Calculated properties

1. orthorhombic BaBr2O4 (space group Ccce, #68): AM05 mean electronic relative permittivity 3.368, long-wavelength refractive index (mean over directions) 1.835
2. tetragonal AlCuMg2S4 (space group I-42m, #121): DFT (PBEsol) bulk modulus 71 GPa
3. orthorhombic Mg2NiO3 (space group Immm, #71), -1.5% strain applied along the [100] axis: PBEsol+U net magnetic moment 0.00 μB per atom
4. cubic lithium tetraselenophosphate (space group P-43m, #215): LAK volume 31.0 Å³ per atom
5. rhombohedral Al4InN2P3 (space group R3m, #160): r2SCAN meta-GGA formation energy -0.52 eV per atom
6. tetragonal BeGeP2 (space group I-42d, #122): PBEsol on HSE06 bands + SOC electron mobility at 300 K (mean over directions) 455.1 cm²/(V s), electron mobility at 300 K (in the basal plane) 547.4 cm²/(V s), electron mobility at 300 K (along c) 270.6 cm²/(V s), hole mobility at 300 K (mean over directions) 381.8 cm²/(V s), hole mobility at 300 K (in the basal plane) 396.9 cm²/(V s), hole mobility at 300 K (along c) 351.6 cm²/(V s)
7. Pt2MgGa (space group P4/mmm): r2SCAN meta-GGA (remark: without LO-TO splitting) highest zone-center phonon frequency 286 cm⁻¹
8. monoclinic Cl2HgO2Sr2 (space group C2/m, #12): AM05 calculated smallest direct gap 3.825 eV
9. orthorhombic AsBaFe2P (space group Fmm2, #42): r2SCAN meta-GGA density of states within about 0.4 eV of the Fermi level 0.642 states/eV per atom, highest zone-centre vibration of the computed cell 415.0 cm⁻¹
10. Ni2Ga2Sn (space group P-3m1): r2SCAN meta-GGA density of states within about 0.2 eV of the Fermi level 0.242 states/eV per atom
11. rhombohedral CoGe4Pd (space group R-3m, #166), (0001) biaxial strain, ε = -1%: PET-OMat-S (machine-learned potential) volume 16.7 Å³ per atom
12. AgIn2PSe2 (space group I-4m2): HSE06 hybrid DFT calculated smallest direct gap 0.885 eV